First-principles data

4H-SiC (P63mc) doped with thallium to 1.3×10²¹ cm⁻³ (2.78% of the carbon sites), neutral dopant in a periodic supercell, hexagonal site with 4 Si neighbors, undoped r2SCAN lattice parameters, 3m site symmetry, without SOC by HSE06 on r2SCAN geometries (remark: not checked against measurements; another form is close in energy, and other methods may prefer it) => calculated centroid of the majority-spin Tl p-derived in-gap level, measured from the valence band maximum 1.17 eV, calculated onset of the majority-spin Tl p-derived gap state above the VBM 1.01 eV, calculated top of the majority-spin-channel Tl p defect band in the gap, referenced to the VBM 1.34 eV, degree of filling of the majority-spin thallium p level in the forbidden gap 100 %, on-site Tl contribution to the majority-channel Tl p state in the forbidden gap 33 %